Pt2CoNi [C2/m] by PBEsol -> density of states N(E) averaged over approximately EF ± 0.2 eV 1.100 states/eV per atom, average Fermi velocity 3.208 10⁵ m/s, spin polarization P close to the Fermi level -60.06 %, isotropic shear modulus μ (Hill approximation) 119.2 GPa, VRH-averaged elastic modulus E 309.5 GPa, maximum atom-resolved spin moment 1.940 μ_B
c-boron monophosphide, sheared by +3% between the [110] and [001] axes by GFN1-xTB (tight binding) -> elastic strain energy 5.332 meV/atom, shear stress τ 4.763 GPa